First-principles data

When substitutional K on the B site in cubic boron arsenide (each chemical potential set to the energy per atom of the pure element) is calculated with rev-vdW-DF2 with HSE06 band edges (remark: not converged with the cell's size; not checked against measurements), the formation energy ΔEf with the Fermi level at the center of the bandgap is 6.81 eV and the equilibrium charge state for a mid-gap Fermi level is 0.00 e.